DFT results

## gaseous W(CO)3(PH3)⁺, doublet, cation of: tricarbonyl(phosphine)tungsten
ωB97X-D3(BJ) results
widest angle at tungsten between W–C and W–P bonds: 176 °

## diamond cubic Si, interstitial vanadium, net magnetization 4 μB (q = +1), 5 μB (q = 0)
HSE06 results
remark: the spin is unsure; this level is far from its measurements; such values missed their lab check
emission FWHM at 0 K for electron capture in charge state +1: 0.07 eV
emission FWHM at 0 K for hole capture in charge state 0: 0.07 eV

## an O vacancy near the interface of amorphous Al2O3 on amorphous SiO2, 0.6 Å into the amorphous Al2O3 from interface 1, at a site bonded to 1 Al + 1 Si, Fermi level at the VBM of amorphous Al2O3, against O2 molecules
r²SCAN results
remark: one site in one model; a lower structure may be missing; not checked against measurements
defect formation energy in charge state +2: 1.98 eV

## interstitial molecular N2 in amorphous In-Ga-Zn-O with In:Ga:Zn of 1:1:4, Fermi level at the CBM, referenced to gas-phase N2
HISS results
remark: a learned potential made the glass; not checked against measurements; without dispersion
standard deviation σ of ΔE_f(q = 0) over sites adjoining voids: 0.35 eV

## the gas-phase reaction Si(NMe2)3(OEt) → SiH(NMe2)3 + MeCHO
ωB97M-V//PBE0-D3(BJ) results
remark: not checked against measurements
molar enthalpy of reaction, Δ_rH_m, at 298 K: 184.8 kJ/mol
ΔG_r at 298 K and 1 bar: 130 kJ/mol
ΔG_r at 500 K and 1 bar: 92 kJ/mol
ΔG_r at 700 K and 1 bar: 54 kJ/mol

## clean (001) face of TiSi2 in the C54 structure, surface Ti atom (bonded to 8 Si, and to Cl of the adsorbate; 0.1 Å above the adsorbate-free surface's top heavy atom; one of 2 alike) beside intact adsorbed TaCl5, surface coverage 0.64 nm⁻²
r²SCAN ΔSCF on r²SCAN+rVV10 geometries results
remark: its lab check passed, but had no case like this; the thin slab distorts; the surface is metastable, as it has a lower form; at best metastable, as a reacted form is lower
titanium 2p3/2 core-electron binding energy shift (ΔCEBE) from the same level in the substrate: 0.72 eV
Ti 2p3/2 BE shift from the substrate line (initial-state part only): 1.06 eV
final-state component of the Ti 2p3/2 CLS (referenced to the substrate line): -0.34 eV

## gas-phase reaction AsH2Et → AsH2 + Et
a collision-limit estimate on CCSD(T)//PBE0-D3(BJ) results
remark: not checked against measurements
upper bound on log10(k∞/s⁻¹) at 200 °C: -8.9
upper bound on log10(k∞/s⁻¹) at 300 °C: -4.0
upper bound on log10(k∞/s⁻¹) at 400 °C: -0.6

## reaction MoO2Br2* + B* → MoO2Br* + BBr* on the Mo(111) surface
harmonic transition-state theory on optB88-vdW//rev-vdW-DF2 results
remark: the same calculation in rev-vdW-DF2 missed its lab check on barriers; only an estimate, as no saddle converged; a reactant or product has no intact minimum
lg(k_f/s⁻¹) at 200 °C, site-normalised, unit coverages: 3.0
lg(k_f/s⁻¹) at 300 °C, site-normalised, unit coverages: 4.6
lg(k_f/s⁻¹) at 400 °C, site-normalised, unit coverages: 5.7

## polar orthorhombic (Pca21) HfO2 with Ce on 6.25% of the cation sites, with the dopants filling adjacent cation planes in turn, normal to the polar phase's c axis, stress-free, Hf30Ce2O64 cell, uniform polarization reversal with oxygen crossing the cation planes, through Pbcm
r²SCAN results
remark: the same calculation in r2SCAN+rVV10 missed its lab check; real films switch at far lower fields
intrinsic coercive field from max. dE/dP along the path, forward switching: 17.4 MV/cm
ideal coercive field from the steepest point of the switching energy profile, backward: 17.4 MV/cm

## gas-phase reaction Rh(EtCp)(CO)2 → Rh(CO)2 + EtCp
r²SCAN-D4//PBE0-D3(BJ) results
remark: not checked against measurements
298 K enthalpy of reaction: 358.2 kJ/mol

## gas-phase electron-impact dissociative ionization Mo(NH2) + e⁻ → NH2⁺ + Mo + 2e⁻
PBE0-D3(BJ)//ωB97X-D3(BJ) results
remark: not checked against measurements; a structure keeps a stray imaginary mode
thermodynamic threshold (T = 0 K): 13.73 eV

## a-InGaZnO4 at a low density of 5.24 g/cm³, O atom (bonded to 1 In and 2 Zn at 1.89 to 2.03 Å), defect-free, melt-quenched sample 7
HSE06 on r²SCAN geometries results
remark: such values missed their lab check; a learned potential made the glass; the sign means little, as η is near 1
¹⁷O quadrupole coupling constant (C_Q): 3.67 MHz

## BCl3/Cu(111)
r²SCAN+rVV10//rev-vdW-DF2 results
remark: the same calculation in rev-vdW-DF2 missed its lab check
E_ad (negative = bound): -0.80 eV
energy of formation from HCl(g), BH3(g) and H2(g): -3.22 eV

## amorphous In-Zn oxide (In:Zn = 1:1), In atom (bonded to 6 O at 2.18 to 2.28 Å), defect-free, quenched sample 2
r²SCAN results
remark: such values missed their lab check, which had only other elements; a learned potential made the glass
quadrupole coupling constant C_Q of ¹¹⁵In: 172 MHz
electric-field-gradient (EFG) asymmetry η: 0.29

## OH⁻ + Si(OH)2 fragmentation channel of gas-phase Si(OH)3⁻
ωB97M-V//ωB97X-D3(BJ) results
remark: not checked against measurements
dissociation energy D_0: 2.95 eV

## gaseous GaCl3(OH2), name: aquatrichlorogallium
ωB97X-D3(BJ) results
Hirshfeld atomic charge of Ga: 0.43 e
min. signed Hirshfeld charge on one Cl atom: -0.24 e
highest net charge on an individual chlorine atom from Hirshfeld population analysis: -0.22 e
Hirshfeld charge on the aqua ligand: 0.26 e

## amorphous Si3N4 with 4.3 NH2 and 4.3 NH per nm², Cl atom (bonded to Hf; one of 4 alike) of intact adsorbed HfCl4, coverage 0.86 per nm²
r²SCAN ΔSCF on r²SCAN+rVV10 geometries results
remark: not checked against measurements; one small patch, and a learned potential made the glass; the surface is metastable, as it has a lower form
Cl 2p3/2 core-electron binding energy shift (ΔCEBE) relative to Cl bound to Hf in an isolated HfCl4 molecule: -3.76 eV
Cl 2p3/2 BE shift, initial-state part (reference: Cl bonded to Hf in gas-phase HfCl4): -2.51 eV
final-state contribution to the Cl 2p3/2 core-level shift relative to Cl bonded to Hf in gas-phase HfCl4: -1.25 eV

## O at an interstitial site in amorphous In-Ga-Zn oxide (In:Ga:Zn = 3:1:1 at. ratio), at a site where it rests at charge 0 as a peroxide ion, with O bonded to Zn at 1.96 Å, In at 2.22 Å, In at 2.26 Å, and O bonded to Ga at 2.03 Å, Zn at 2.05 Å, In at 2.59 Å
HSE06 (relaxed in HSE06) results
remark: a learned potential made the glass; not checked against measurements, and a related check on crystals missed; one site in one model
charge-state transition level (0/2-) referenced to the VBM: 1.43 eV

## amorphous Ga2O3, O atom (neighbours Ga at 1.83 Å (which has 3 O), Ga at 1.88 Å (5 O), Ga at 1.98 Å (5 O); 2.91 Å from the defect) at an O vacancy (charge +1; the missing O was bonded to 3 Ga; nearest metals Ga at 1.9 Å, Ga at 2.3 Å, Ga at 2.5 Å, Ga at 2.7 Å and Ga at 2.9 Å)
r²SCAN results
remark: a learned potential made the glass; the structure isn't a minimum in HSE06; this form is never the stable one in HSE06
s-like net spin within the atom's PAW radius: 0.004 electrons
p-projected spin density integrated over the atomic PAW sphere: 0.062 electrons

## a-Ta2O5 (4.7 OH/nm²), inhibitor layer of aniline (bound by aniline + OH* → C6H6N* + H2O), surface cell area 1.27 nm²
r²SCAN+rVV10 results
remark: this method missed its lab check on layers' densities and losses; one patch of a glass that a learned potential made; the full layer is unfavourable at 200 °C and 100 Pa; the slab has a lower form
saturation coverage θ_sat (filled until no sites remain or further molecules gain over 0.5 eV less than the first): 3.9 molecules per nm²

## a-HfO2 (6.7 OH/nm²), O atom (in CHO2; bonded to C, and to Hf of the surface; one of 2 alike) of reacted HCOOH (split into CHO2 (on Hf) and H (on O)), surface coverage 0.84 nm⁻²
HSE06 ΔSCF on r²SCAN+rVV10 geometries results
remark: not checked against measurements; one small patch, and a learned potential made the glass; other products may be lower
O 1s core-electron binding energy shift (ΔCEBE) relative to O bound to C in an isolated HCOOH molecule: -2.59 eV

## SiH2OC(CH3)(CHC(CH3)(O)) adsorbed on Si-terminated NiSi2(111)
rev-vdW-DF2 results
remark: this method missed its lab check
formation energy with CH4(g), H2O(g), SiH4(g) and H2(g) as reference species: 3.08 eV

## c-CeO2(110) (fluorite, Fm-3m, free-standing slab, 4 cation layers), zero adsorbate coverage
r²SCAN+rVV10 results
remark: not checked against measurements
γ_surf (mean of both faces): 1.40 J/m^2
energy relative to the bulk cubic (fluorite, Fm-3m) phase: 907.8 meV per cation
unsigned vacuum potential jump ΔV_vac between opposite faces: 0.00 eV

## a-SiO2 (4.1 OH/nm²), reaction [C2H2N3]* + MoCl5 → Cl* + [C2H2N3]MoCl4 at a full inhibitor layer of 1,2,4-triazole (bound by triazole + OH* → C2H2N3* + H2O; 3.4 per nm²), 1.45 nm² surface unit cell, gas-phase pressure of 10 Pa
transition-state theory on r²SCAN+rVV10 results
remark: not checked against measurements; one patch of a glass that a learned potential made; the slab has a lower form; with estimated vibrations
log10(net TOF / s⁻¹) at 250 °C, without competing reactions: -0.8
log10(net TOF / s⁻¹) at 400 °C, without competing reactions: -0.9
log10(net TOF / s⁻¹) at 550 °C, without competing reactions: -1.0